zincblende GaAs, Ga-site B neighboring a Ga vacancy, charge -1, spin 1, about Cs symmetry, nucleus: As with 1 B at 2.12 Å and 2 Ga at 2.50 Å, with the most spin; r2SCAN on HSE06 geometries (remark: the isotropic part lacks core polarization; in a test radical the isotropic part was over 25% off the all-electron value); isotropic ⁷⁵As hyperfine coupling a 149 MHz; axial ⁷⁵As hyperfine coupling b (A∥ = a + 2b) 60.1 MHz